With r2SCAN, we obtain for Cs2NaAlI6 in P-3m1 a formation energy per atom of -1.46 eV per atom.
Calculations on AgCo2Ti2 in P4/mbm with r2SCAN yield a formation energy per atom of -0.15 eV per atom.
With r2SCAN+D3(BJ), we obtain for AlPO2Se2 in P1 a formation energy per atom of -1.49 eV per atom.
With PBEsol, we obtain for Mn3PtPdNi7 in Pmmm a formation energy per atom of -0.10 eV per atom.